First-principles data

crystal	symmetry	system	functional	remark	result
double perovskite Ba₂InTaO₆	-	point defect V_Ta	r2SCAN with HSE06 band edges	further charges may be stable	number of unpaired electrons in the +3 charge state 2; number of unpaired electrons in the 0 charge state 1; number of unpaired electrons in the -1 charge state 0.00; number of unpaired electrons in the -4 charge state 1; number of unpaired electrons in the -5 charge state 0.00
SrPtSb	P-6m2, #187	(0001) face, top layer a half-occupied layer of Sr, then PtSb	r2SCAN+rVV10	-	work function φ 1.8 eV